{"formula": "orthorhombic TlSn3Te4", "sg": "Cmmm", "xc": "r²SCAN+rVV10", "crystal density [g/cc]": 6.97, "decomposition energy (negative if stable) [meV/atom]": 14, "atomization energy per atom [eV/atom]": 3.10, "total DOS at the Fermi energy [per eV per atom]": 0.42}
{"formula": "Heusler Ni2MnSb", "sg": "Fm-3m", "xc": "DFT-r2SCAN", "crystal density [g/cc]": 8.91, "decomposition energy (negative if stable) [meV/atom]": 109, "atomization energy per atom [eV/atom]": 3.96, "total DOS at the Fermi energy [per eV per atom]": 0.51}
{"formula": "alpha-PbO2-type SnO2", "sg": "Pbcn", "xc": "r²SCAN+rVV10", "crystal density [g/cc]": 7.08, "atomization energy per atom [eV/atom]": 4.99, "observed": "SnO2 (cassiterite, P42/mnm): density 6.993 g/cm³; SnO2 (tetragonal, P42/mnm): cohesive energy 1370 kJ/mol (atomization energy at 0 K)"}
{"formula": "kusachiite (Bi2CuO4)", "xc": "r²SCAN+U", "crystal density [g/cc]": 8.57, "decomposition energy (negative if stable) [meV/atom]": -29, "observed": "density 8.5 g/cm³ (kusachiite)"}